{"formula": "PdPtSe4", "sg": "P2_1/c", "xc": "rMS-RPBEl", "remark": "doubtful: the cell and its end members may not have kept one structure", "mixing enthalpy with respect to Pbca PdSe2 and Pbca PtSe2 [meV per atom]": 6.397}